Calculated properties

With HSE03, we obtain for an ultrathin sheet of Bi₂GaSbTe₆ a conduction band minimum below the vacuum level of 4.71 eV.
With LDA, we obtain for an ultrathin sheet of ordered CdSe₀.₅S₀.₅ a conduction band minimum below the vacuum level of 4.99 eV.
With PBE, we obtain for an ultrathin sheet of WS₂ (+0.8% biaxial strain in its plane) a conduction band minimum below the vacuum level of 4.05 eV.
Calculations on an ultrathin sheet of ordered In₀.₅Ga₀.₅Te with r2SCAN (remark: doubtful) yield a conduction band minimum below the vacuum level of 4.02 eV.
With LDA, we obtain for an ultrathin sheet of SnSSe (+1.5% uniaxial strain in its plane, at right angles to a shortest lattice vector) a conduction band minimum below the vacuum level of 5.71 eV.
Calculations on a sheet of GeSb2S2Te2 (+1.6% biaxial strain in its plane) with rVV10 (remark: doubtful) yield a conduction band minimum below the vacuum level of 5.73 eV.
Calculations on an ultrathin sheet of AlIn₄GaTe₃Se₃ (-0.75% biaxial strain in its plane) with PBEsol (remark: doubtful) yield a conduction band minimum below the vacuum level of 3.76 eV.
With HSE06@PBE, we obtain for an ultrathin sheet of GaTe a conduction band minimum below the vacuum level of 3.52 eV.
With HSEsol, we obtain for an ultrathin sheet of BiSbTe₃ a conduction band minimum below the vacuum level of 4.35 eV.
With vdW-DF-C09, we obtain for an ultrathin sheet of ZrSSe (remark: doubtful) a conduction band minimum below the vacuum level of 5.19 eV.
With HSE03, we obtain for an ultrathin sheet of GeSb₂S₄ (remark: doubtful) a conduction band minimum below the vacuum level of 4.81 eV.
With PBEsol, we obtain for an ultrathin sheet of ordered W₀.₅Mo₀.₅Se₂ a conduction band minimum below the vacuum level of 3.71 eV.